First-principles data

According to r2SCAN meta-GGA, GaN (P63mc) with Be on 2.08% of the Ga sites (9.2×10²⁰ cm⁻³) (periodic array of neutral dopants, at the undoped r2SCAN lattice, site symmetry 3m) (remark: not checked against measurements) has an average Be nearest-neighbor distance of 1.825 Å, a min. NN distance of Be of 1.821 Å, a largest distance from Be to a nearest neighbor of 1.827 Å, a Be displacement from the substitutional site of 0.01 Å and a mean radius R1 of the replaced atom's first coordination shell in the dopant-free host of 1.948 Å. According to r2SCAN meta-GGA, Be-doped GaAs (F-43m, 6.9×10²⁰ cm⁻³, 3.12% of Ga sites substituted) (regular array of uncharged dopant atoms, r2SCAN-optimized cell of the undoped host, site point group -43m) (remark: not checked against measurements) has an average Be nearest-neighbor distance of 2.299 Å, a Be displacement from the substitutional site of 0.00 Å and a mean radius R1 of the replaced atom's first coordination shell in the dopant-free host of 2.454 Å.